Computed values

Within r²SCAN, Cr on Hf's site in monoclinic HfO2 (P21/c) (net spin 2 μB at charge 0 and 3 μB at charge -1) (remark: such energies were too low in their lab check) is found to have a vertical luminescence energy for conduction-band electron capture, initial defect charge 0 of 2.35 eV and a vertical electron photoionization energy of the defect in charge state -1 of 4.33 eV.